BeLi2SiTe4 (#82), evaluated at temperature T = 300 K
functional: r²SCAN+rVV10
intragrain lattice thermal conductivity along a for a grain size of 100 nm: 3.1 W/m·K
b-axis κph within one 100 nm crystallite: 3.1 W/m·K
c-axis lattice thermal conductivity of a single 100 nm grain: 3.6 W/m·K